DFT results

Compound  Space group  Theory  Result
tetragonal Ga2S4Zn  No. 111  DFT (r2SCAN)  modulus of rigidity (G) 35 GPa; Young modulus 87 GPa
Rb4MgCr3Cl12  Im-3  r2SCAN+rVV10  net spin moment 0.60 Bohr magnetons per atom